Within r2SCAN+D4, dimorphite (As4S3) [Pnma] is found to have an incompressibility of 10 GPa. Measurements on As4S3 (Pnma) find a bulk modulus of 17 GPa (dimorphite, isothermal, static compression).

Within PBE+D3, akimotoite (magnesium metasilicate) [R-3] is found to have an incompressibility of 199 GPa. As measured, it has a bulk modulus of 210 GPa (ilmenite, 298 K, adiabatic).